Computed values

At the rev-vdW-DF2 level, the reaction Ru(hfac)2(CO)2* → Ru(hfac)(CO)2* + hfac* on Ru(0001) precovered with 5.0 O per nm² (1.59 nm² cell, hfac: hexafluoroacetylacetonate) (remark: this method missed its lab check on clean surfaces' barriers; the barrier may be too high, as the path starts above the reactants' lowest state; any barrier to entering the layer is left out; DFT didn't follow the whole path) shows a transition-state level on the energy profile, with the gas-phase reactant as zero of -1.19 eV.
At the rev-vdW-DF2 level, the reaction Rh(MeCp)(chd)* → Rh(chd)* + (MeCp)* on Rh(111) precovered with 7.6 CO per nm² (1.57 nm² cell, chd: 1,3-cyclohexadiene) (remark: this method missed its lab check on clean surfaces' barriers; any barrier to entering the layer is left out; the saddle is mainly another motion than the bond's breaking) shows a transition-state level on the energy profile, with the gas-phase reactant as zero of -1.72 eV.